DFT results

Within optB88-vdW//rev-vdW-DF2, Ta(NH)I2* + HI* formation from Ta(HI)(NH)I2* on the (10-11) plane of ε-TaN with a terminating N layer (remark: this method puts whole depositions too far uphill) is found to have a reaction energy at infinite separation of the adsorbed species of -1.03 eV. The reaction O-H* + hexyne → O-(hexyne·H)* (hexyne = 3-hexyne) on (0001) surface of β-Si3N4 with 6.0 OH and 6.0 NH groups per square nanometre (in-plane cell area 1.50 nm², pressure of the gas 10 Pa) was studied in transition-state theory on HSE06-D3(BJ)//r²SCAN+rVV10 (remark: r2SCAN+rVV10 missed its lab check on sticking probabilities; the slab has a lower form), where its Arrhenius activation energy referenced to the adsorbed state at 250 °C equals 1.87 eV, its log10 of the rate constant from the adsorbed state in s⁻¹ at 250 °C equals -5.4, its log10 of the reverse rate constant in s⁻¹ at 250 °C equals -12.3 and its base-10 logarithm of the reactive sticking coefficient, 250 °C equals -16.9. the dissociation of Zn(acac)* into Zn* and acac* on Ir(111) (acac: acetylacetonate) was studied in rev-vdW-DF2 (remark: this method puts whole depositions too far uphill), where its reaction energy at infinite separation of the adsorbed species equals 0.21 eV. Within ωB97M-V//ωB97X-D3(BJ), Cl⁻ formation from gaseous GaCl2(OH2) by electron-induced ion-pair dissociation, leaving GaCl(OH2)⁺ (remark: not checked against measurements) is found to have an E_th (thermochemical, 0 K) of 7.35 eV. A surface Al atom (bonded to 3 N, and to Cl of the adsorbate; 2.0 Å below the adsorbate-free surface's top heavy atom) beside reacted SiCl4 (split into Cl3H2NSi (with NH2 from the slab, with no bond to the surface) and Cl (on Al)) on AlN(0001) slab with a mixed top termination of 75% Al–NH2 and 25% Al–NH3 (surface coverage 1.00 nm⁻²) was studied in r²SCAN on r²SCAN+rVV10 geometries (remark: the slab has an unscreened polarization field; other products may be lower), where its ground-state partial charge on Al from Bader analysis equals 2.39 e and its Bader charge of Al with the core hole (hole charge included) equals 2.65 e. Within HSE06 on r²SCAN geometries, a Zn atom (bonded to 4 O at 1.96 to 2.12 Å) in reduced-density amorphous InGaZnO4 (ρ = 5.24 g cm⁻³) (defect-free, melt-quenched sample 6) (remark: such values missed their lab check; a learned potential made the glass) is found to have a ⁶⁷Zn NMR quadrupolar coupling parameter C_Q of 10.9 MHz. An O atom (bonded to 3 In and 1 Ga; 3.29 Å from the defect) at interstitial H (charge -1; as a hydroxyl; nearest metals In at 2.6 Å, In at 2.7 Å, In at 2.8 Å, In at 2.9 Å and In at 3.1 Å) in amorphous In-Ga oxide (In:Ga = 3:1) was studied in HSE06 on r²SCAN geometries (remark: such values missed their lab check; a learned potential made the glass; it may ionize in a larger cell; metals trap two of the electrons, and in HSE06 such forms are almost never as stable as charge +1), where its ¹⁷O quadrupole coupling constant (C_Q) equals 1.80 MHz. A random atom in a-InGaZnO (In:Ga:Zn = 4:2:3) (pristine structure) was studied in HSE06 ΔSCF on r²SCAN geometries (remark: not checked against measurements; a learned potential made the glass), where its O 1s core-level shift (CLS) averaged over 48 sites and referenced to the mean O binding energy in the defect-free film equals -0.06 eV, its minimum ΔE_B(O 1s) over 48 sites, referenced to the mean for O in the defect-free film equals -0.75 eV, its XPS binding-energy shift of O 1s from the oxygen average in the defect-free film (highest value among 48 sites) equals 0.69 eV, its O 1s binding energy shift scatter (1σ, 48 sites) equals 0.36 eV, its mean core-level binding-energy shift ΔE_B of O 1s (4 sites bonded to 2 In and 1 Ga, zero at the O average of the defect-free film) equals 0.02 eV and its mean shift in O 1s core-electron binding energy (ΔCEBE) across the 3 sites whose first coordination shell is 2 In, 1 Ga and 1 Zn, measured from the O average in the defect-free film equals -0.24 eV.